Computed values

Ca$_{3}$In$_{11}$ in Immm / DFT-r2SCAN / states at the Fermi level 0.35 per eV per atom
Ag2CoI4 in I-42m / r2SCAN+U+rVV10 / Curie Weiss temperature -12 K
Cu$_{2}$Te$_{2}$O$_{5}$Cl$_{2}$ in P$\bar{4}$ / DFT-r2SCAN / magnetic moment 0.00 μB/atom
RbAuNpS$_{3}$ in Cmcm / r2SCAN+rVV10 / magnetisation 0.23 T